Computed values

crystal & case & theory & remark & effective coordination number (ECoN) of cation layer 7 from the positive polar face & effective coordination number (ECoN) of cation layer 8 from the positive polar face & effective coordination number (ECoN) of cation layer 9 from the positive polar face & effective coordination number (ECoN) of cation layer 10 from the positive polar face & effective coordination number (ECoN) of cation layer 11 from the positive polar face & effective coordination number (ECoN) of cation layer 12 from the positive polar face \\
\hline
unsupported 12-cation-layer (001) slab cleaved from ferroelectric o-Hf$_{0.5}$Zr$_{0.5}$O$_2$ (Pca21) & spontaneous polarization along c, Hf and Zr on alternating atomic planes, 1 × 2 lateral cell, positive face gains and negative face loses 1 O²⁻ per 53 Å² & r²SCAN+rVV10 & not checked against measurements & 6.8 & 6.8 & 6.8 & 6.6 & 6.3 & 4.8 \\